We ran r2SCAN+rVV10 on Mo(NtBu)2(NMe2)2 adsorbed on hydroxylated monoclinic HfO2(-111), with 2.3 terminal OH and 2.3 bridging OH per nm² (molecular adsorbate, areal density 0.57 nm⁻²) and found that its deformation energy of the surface is 1.27 eV, its deformation energy of the adsorbate is 1.97 eV, its interaction energy of the deformed adsorbate and surface is -5.35 eV and its nonlocal dispersion term of the adsorption energy is -1.25 eV.
When C₂H₄ on the pristine trigonal α-quartz SiO₂ (0001) surface closed by siloxane bridges (molecular adsorbate, areal density 0.70 nm⁻²) is calculated with r2SCAN+rVV10, the deformation energy of the surface is 0.00 eV, the deformation energy of the adsorbate is 0.00 eV, the interaction energy of the deformed adsorbate and surface is -0.18 eV, the nonlocal dispersion term of the adsorption energy is -0.12 eV, the zero-point energy change on adsorption is 0.02 eV and the highest harmonic wavenumber of the adsorbate is 3220 cm-1.
We ran r2SCAN+rVV10 on vinyltrimethylsilane adsorbed on hydroxylated α-Al2O3(0001), with 15.3 bridging OH per nm² (coverage 0.73 per nm², intact) and found that its deformation energy of the surface is 0.01 eV, its deformation energy of the adsorbate is 0.03 eV, its interaction energy of the deformed adsorbate and surface is -0.62 eV and its nonlocal dispersion term of the adsorption energy is -0.35 eV.
We ran r2SCAN+rVV10 on CF₃COOH on (1×1)-H/Ru(0001), H at fcc sites (molecular adsorbate, areal density 0.99 nm⁻²) (remark: at best metastable, as a reacted form is lower in r2SCAN+rVV10) and found that its deformation energy of the surface is 0.00 eV, its deformation energy of the adsorbate is 0.01 eV, its interaction energy of the deformed adsorbate and surface is -0.42 eV and its nonlocal dispersion term of the adsorption energy is -0.30 eV.
We ran r2SCAN+rVV10 on InMe3 adsorbed on β-Si3N4(0001) with 6.0 F and 6.0 NH per nm² (molecular adsorbate, areal density 0.67 nm⁻²) and found that its deformation energy of the surface is 0.02 eV, its deformation energy of the adsorbate is 0.01 eV, its interaction energy of the deformed adsorbate and surface is -0.62 eV and its nonlocal dispersion term of the adsorption energy is -0.32 eV.
We ran r2SCAN+rVV10 on octafluorocyclobutane adsorbed on Si(111), with one H on each top Si atom (coverage 0.87 per nm², intact) and found that its deformation energy of the surface is 0.00 eV, its deformation energy of the adsorbate is 0.01 eV, its interaction energy of the deformed adsorbate and surface is -0.24 eV and its nonlocal dispersion term of the adsorption energy is -0.21 eV.
We ran r2SCAN+rVV10 on Mo(NMe2)4 adsorbed on TiN(111), with a full layer of NH in the places of the next N (molecular adsorbate, areal density 1.08 nm⁻²) (remark: an idealized termination) and found that its deformation energy of the surface is 0.01 eV, its deformation energy of the adsorbate is 0.01 eV, its interaction energy of the deformed adsorbate and surface is -0.72 eV and its nonlocal dispersion term of the adsorption energy is -0.60 eV.
We ran r2SCAN+rVV10 on ZnMe2 adsorbed on hydroxylated anatase TiO2(001), with 4.7 terminal OH per nm² (molecular adsorbate, areal density 0.78 nm⁻²) (remark: the real surface's reconstruction is left out) and found that its deformation energy of the surface is 0.06 eV, its deformation energy of the adsorbate is 0.08 eV, its interaction energy of the deformed adsorbate and surface is -0.75 eV and its nonlocal dispersion term of the adsorption energy is -0.26 eV.
We ran r2SCAN+rVV10 on atomic H on bare m-ZrO₂ (001) (surface concentration 0.93E14 cm-2) (remark: the surface is metastable, as it has a lower form) and found that its deformation energy of the surface is 1.30 eV, its interaction energy of the deformed adsorbate and surface is -3.02 eV, its nonlocal dispersion term of the adsorption energy is -0.05 eV, its zero-point energy change on adsorption is 0.30 eV and its highest harmonic wavenumber of the adsorbate is 3574 cm-1.